Computed values

HISS predicts that Ca on Ga's site with added H near the interface of Si3N4 on the polar faces of GaN (3.0 Å into the GaN from interface 1, the Ga face, (0001), of GaN against Si3N4) (remark: one site in one model; shallow levels aren't counted; its depth differs with its charge) has a thermodynamically stable charge state for all Fermi levels in the GaN gap of 0.00 e.
TASK gives substitutional Ga on the Al site near the interface of Al2O3 on GaN(0001) (amorphous Al2O3 on GaN(000-1) (N face), interface no. 2, 0.9 Å from the interface into the Al2O3, nearest neighbours 1 N + 3 O) (remark: one site in one model; shallow levels aren't counted) a thermodynamically stable charge state for all Fermi levels in the GaN gap of 0.00 e.